{"compound": "InAu4Ca", "space_group": "Cmmm, no. 65", "method": "r2SCAN", "worst-axis ρ_0λ [×10⁻¹⁶ Ω m²]": 15.9}
{"compound": "AgCuRh2Sc4", "space_group": "R-3m, no. 166", "method": "r2SCAN", "worst-axis ρ_0λ [×10⁻¹⁶ Ω m²]": 10.2}